{"formula": "NH2- and H-passivated Si(100)-2×1 (one of each per dimer, NH2 lining one side of the row and H the other)", "case": "Si atom (bonded to 3 Cl and Si) of intact adsorbed Si2Cl6, coverage 0.85 per nm²", "xc": "HSE06 ΔSCF on r2SCAN+rVV10 geometries", "remark": "its lab check passed, but had no case like this", "Si 2p3/2 binding energy (referenced to the vacuum level of the adsorbate-free surface, calibrated to one measured line) [eV]": 106.45, "Si 2p3/2 chemical shift referenced to the substrate's own Si 2p3/2 line [eV]": 3.09}
{"formula": "(2×1)-reconstructed Si0.5Ge0.5(100) with each dimer atom capped by a single Cl", "case": "surface Si atom (bonded to Cl and 2 Si, and to C of the adsorbate; 2.0 Å below the adsorbate-free surface's top heavy atom) beside reacted C2H4 (inserted into a surface Ge-Si bond), coverage 0.82 per nm²", "xc": "HSE06 ΔSCF on r2SCAN+rVV10 geometries", "remark": "one random arrangement of the alloy; other products may be lower", "Si 2p3/2 binding energy (referenced to the vacuum level of the adsorbate-free surface, calibrated to one measured line) [eV]": 106.19, "Si 2p3/2 chemical shift referenced to the substrate's own Si 2p3/2 line [eV]": 0.75}
{"formula": "(101) face of alpha-cristobalite SiO2 with 2.4 O-bound trimethylsilyl groups and 2.4 OH groups per square nanometre", "case": "surface Si atom (bonded to O and 2 C, and to O of the adsorbate; 1.4 Å below the adsorbate-free surface's top heavy atom) beside reacted SOCl2 (turned into CH3Cl2OS (with CH3 from the slab, on Si)), coverage 0.61 per nm²", "xc": "r2SCAN ΔSCF on r2SCAN+rVV10 geometries", "remark": "its lab check passed, but had no case like this; one of several forms of this termination; other products may be lower", "Si 2p3/2 binding energy (referenced to the vacuum level of the adsorbate-free surface, calibrated to one measured line) [eV]": 106.52, "Si 2p3/2 chemical shift referenced to the substrate's own Si 2p3/2 line [eV]": -1.32, "ΔBE_initial(Si 2p3/2) vs. substrate peak [eV]": -0.99, "relaxation contribution to the Si 2p3/2 chemical shift with respect to the substrate peak [eV]": -0.33}
{"formula": "clean β-Si3N4(0001) surface", "case": "surface Si atom (bonded to 3 N, and to N of the adsorbate; 0.4 Å below the adsorbate-free surface's top heavy atom) beside intact adsorbed NF3, coverage 0.67 per nm²", "xc": "HSE06 ΔSCF on r2SCAN+rVV10 geometries", "remark": "its lab check passed, but had no case like this; the surface is metastable, as it has a lower form; at best metastable, as a reacted form is lower", "Si 2p3/2 binding energy (referenced to the vacuum level of the adsorbate-free surface, calibrated to one measured line) [eV]": 107.52, "Si 2p3/2 chemical shift referenced to the substrate's own Si 2p3/2 line [eV]": 0.71}